Computed values

## ordered In0.75Al0.25As (P-43m, cubic), chlorine interstitial defect, an ordered alloy
DD-RSH-CAM results
d_min(Cl–Al), q = +1: 2.25 Å

## ordered Sc0.125Al0.875N (Cm, monoclinic), chlorine atom occupying a nitrogen lattice site, an ordered alloy, on the 2a site with 4 Al neighbours at a mean 1.94 Å
r2SCAN meta-GGA results
d_min(Cl–Al), q = +2: 2.32 Å
Cl dopant offset from the lattice site at q = +2: 0.07 Å
d_min(Cl–Al), q = +1: 2.33 Å
Cl dopant offset from the lattice site at q = +1: 0.06 Å
d_min(Cl–Al), q = 0: 2.20 Å
Cl dopant offset from the lattice site at q = 0: 0.72 Å

## aluminum nitride, chlorine atom occupying a nitrogen lattice site
HSE06 hybrid DFT results
remark: this charge state isn't settled
d_min(Cl–Al), q = +2: 2.28 Å
Cl dopant offset from the lattice site at q = +2: 0.07 Å
d_min(Cl–Al), q = 0: 2.15 Å
Cl dopant offset from the lattice site at q = 0: 0.72 Å
d_min(Cl–Al), q = -1: 2.12 Å
Cl dopant offset from the lattice site at q = -1: 0.76 Å